DFT results

A Zn atom (neighbours O at 1.87, 1.91 and 1.92 Å; H at 1.76 Å; nearest metal Zn at 2.81 Å; 1.76 Å from the defect) at interstitial H (charge 0; as H on metal; nearest metals Zn at 1.7 Å, Zn at 1.8 Å, Ga at 2.6 Å, Ga at 3.3 Å and Zn at 3.3 Å) in low-density a-InGaZnO$_4$ (ρ = 5.53 g/cm³) was studied in DFT (r2SCAN) (remark: a learned potential made the glass; this form is never the stable one in HSE06), where its s-projected atomic spin population (PAW sphere) equals -0.008 electrons, its on-site p spin magnetisation within the PAW radius equals 0.007 electrons and its spin-up minus spin-down d occupation in the atom's PAW sphere equals 0.055 electrons.

An O atom (neighbours Zn at 1.98 Å (which has 3 O), Zn at 1.99 Å (4 O), Zn at 2.01 Å (4 O), Zn at 2.07 Å (4 O); 2.41 Å from the defect) at an O vacancy holding two H (charge +1; as two H on metals; the missing O was bonded to 2 Ga and 1 Zn; nearest metals Ga at 1.7 Å, Zn at 1.8 Å, Ga at 2.9 Å, Zn at 3.5 Å and Zn at 3.5 Å) in amorphous Ga-Zn oxide (Ga:Zn = 1:5) was studied in HSE06 on r²SCAN geometries (remark: a learned potential made the glass; this form is never the stable one in HSE06), where its s-projected atomic spin population (PAW sphere) equals 0.005 electrons and its on-site p spin magnetisation within the PAW radius equals 0.120 electrons.

An O atom (neighbours Zn at 1.90 Å (which has 3 O), In at 2.07 Å (5 O), In at 2.07 Å (4 O); 3.07 Å from the defect) at an O vacancy (charge +1; the missing O was bonded to 1 In and 3 Zn; nearest metals Zn at 1.6 Å, Zn at 1.9 Å, In at 2.5 Å, Zn at 3.2 Å and Zn at 3.5 Å) in amorphous In-Ga-Zn oxide (In:Ga:Zn = 2:1:2) was studied in LAK on r²SCAN geometries (remark: a learned potential made the glass; this form is never the stable one in HSE06), where its s-projected atomic spin population (PAW sphere) equals 0.003 electrons and its on-site p spin magnetisation within the PAW radius equals 0.033 electrons.

Within DFT (r2SCAN), an O atom (neighbours Ga at 1.80 Å (which has 4 O), Zn at 1.88 Å (4 O), Zn at 1.96 Å (4 O); 2.3 Å from the defect) at interstitial H (charge 0; as H on metal; nearest metals Zn at 1.8 Å, Zn at 2.1 Å, Ga at 2.4 Å, Zn at 2.4 Å and Zn at 2.9 Å) in amorphous In-Ga-Zn-O (In:Ga:Zn = 1:1:4) (remark: a learned potential made the glass; this form is never the stable one in HSE06) is found to have a s-projected atomic spin population (PAW sphere) of 0.007 electrons and an on-site p spin magnetisation within the PAW radius of 0.099 electrons.

Within LAK on r²SCAN geometries, a Zn atom (neighbours O at 1.89, 1.94 and 1.97 Å; nearest metal Zn at 3.00 Å; 2.28 Å from the defect) at an O vacancy (charge +1; the missing O was bonded to 1 In and 3 Zn; nearest metals Zn at 2.0 Å, In at 2.0 Å, Zn at 2.3 Å, Zn at 2.4 Å and Zn at 3.6 Å) in amorphous In-Zn mixed oxide with a molar In-to-Zn ratio of 1:5 (remark: a learned potential made the glass; this form is never the stable one in HSE06) is found to have a s-projected atomic spin population (PAW sphere) of 0.003 electrons, an on-site p spin magnetisation within the PAW radius of 0.009 electrons and a spin-up minus spin-down d occupation in the atom's PAW sphere of 0.008 electrons.

A Ga atom (neighbours O at 1.89, 1.91, 1.92, 1.97 and 2.07 Å; nearest metal Ga at 2.86 Å; 4.48 Å from the defect) at an O vacancy (charge +1; the missing O was bonded to 3 Ga; nearest metals Ga at 1.8 Å, Ga at 2.1 Å, Ga at 3.0 Å, Ga at 3.2 Å and Ga at 3.3 Å) in Ga$_2$O$_3$ in the amorphous phase was studied in HSE06 on r²SCAN geometries (remark: a learned potential made the glass; this form is never the stable one in HSE06), where its s-projected atomic spin population (PAW sphere) equals 0.001 electrons, its on-site p spin magnetisation within the PAW radius equals 0.001 electrons and its spin-up minus spin-down d occupation in the atom's PAW sphere equals 0.000 electrons.

An O atom (neighbours Zn at 1.96 Å (which has 4 O), Zn at 1.97 Å (4 O), Zn at 2.01 Å (4 O), Zn at 2.02 Å (4 O); 2.6 Å from the defect) at interstitial H (charge 0; as H on metal; nearest metals Zn at 1.7 Å, In at 2.4 Å, Zn at 2.8 Å, In at 2.9 Å and Zn at 3.1 Å) in amorphous In-Zn oxide (In:Zn = 1:2) was studied in HSE06 on r²SCAN geometries (remark: a learned potential made the glass; the structure isn't a minimum in HSE06; this form is never the stable one in HSE06), where its s-projected atomic spin population (PAW sphere) equals 0.004 electrons and its on-site p spin magnetisation within the PAW radius equals 0.084 electrons.

Within HSE06 on r²SCAN geometries, an O atom (neighbours Ga at 1.90 Å (which has 3 O), Ga at 1.91 Å (4 O), Ga at 1.92 Å (4 O); 3.18 Å from the defect) at an O vacancy holding one H (charge 0; as H on metal; the missing O was bonded to 3 Ga; nearest metals Ga at 1.7 Å, Ga at 1.8 Å, Ga at 2.4 Å, Ga at 3.4 Å and Ga at 3.7 Å) in amorphous Ga-Zn mixed oxide with a molar Ga-to-Zn ratio of 5:1 (remark: a learned potential made the glass; this form is never the stable one in HSE06) is found to have a s-projected atomic spin population (PAW sphere) of 0.006 electrons and an on-site p spin magnetisation within the PAW radius of 0.047 electrons.

Within HSE06 on r²SCAN geometries, an In atom (neighbours O at 2.06, 2.08, 2.19 and 2.26 Å; H at 1.81 Å; nearest metal Zn at 2.85 Å; 1.81 Å from the defect) at an O vacancy holding two H (charge +1; as two H on metals; the missing O was bonded to 1 In and 3 Zn; nearest metals Zn at 1.8 Å, Zn at 2.1 Å, In at 2.1 Å, Zn at 2.6 Å and Zn at 3.5 Å) in amorphous In-Ga-Zn-O (In:Ga:Zn = 1:1:2) (remark: a learned potential made the glass; this form is never the stable one in HSE06) is found to have a s-projected atomic spin population (PAW sphere) of 0.010 electrons, an on-site p spin magnetisation within the PAW radius of 0.024 electrons and a spin-up minus spin-down d occupation in the atom's PAW sphere of 0.012 electrons.

Within LAK on r²SCAN geometries, an O atom (neighbours Ga at 1.86 Å (which has 4 O), Ga at 1.87 Å (3 O), Zn at 2.10 Å (5 O); 3.18 Å from the defect) at an O vacancy (charge +1; the missing O was bonded to 2 Ga and 1 Zn; nearest metals Ga at 1.7 Å, Zn at 2.6 Å, Zn at 3.1 Å, Ga at 3.2 Å and Zn at 3.5 Å) in amorphous In-Ga-Zn-O (In:Ga:Zn = 1:3:6) (remark: a learned potential made the glass; this form is never the stable one in HSE06) is found to have a s-projected atomic spin population (PAW sphere) of 0.008 electrons and an on-site p spin magnetisation within the PAW radius of 0.047 electrons.

A Ga atom (neighbours O at 1.81, 1.83, 1.89 and 1.89 Å; nearest metal Ga at 2.99 Å; 4.85 Å from the defect) at an O vacancy holding one H (charge 0; as H on metal; the missing O was bonded to 2 Ga; nearest metals Ga at 1.6 Å, Ga at 1.9 Å, Ga at 2.6 Å, In at 3.2 Å and Ga at 3.5 Å) in amorphous In-Ga mixed oxide with a molar In-to-Ga ratio of 1:2 was studied in DFT (r2SCAN) (remark: a learned potential made the glass; it may ionize in a larger cell; this form is never the stable one in HSE06), where its s-projected atomic spin population (PAW sphere) equals 0.004 electrons, its on-site p spin magnetisation within the PAW radius equals 0.003 electrons and its spin-up minus spin-down d occupation in the atom's PAW sphere equals 0.001 electrons.

An In atom (neighbours O at 2.10, 2.20, 2.21, 2.27, 2.31 and 2.54 Å; nearest metal Ga at 3.05 Å; 4.62 Å from the defect) at an O vacancy (charge +1; the missing O was bonded to 2 In and 2 Zn; nearest metals In at 2.0 Å, Zn at 2.2 Å, Zn at 2.6 Å, In at 3.2 Å and In at 3.5 Å) in amorphous In-Ga-Zn oxide (In:Ga:Zn = 4:2:3) was studied in LAK on r²SCAN geometries (remark: a learned potential made the glass; it may ionize in a larger cell; this form is never the stable one in HSE06), where its s-projected atomic spin population (PAW sphere) equals 0.009 electrons, its on-site p spin magnetisation within the PAW radius equals -0.001 electrons and its spin-up minus spin-down d occupation in the atom's PAW sphere equals -0.001 electrons.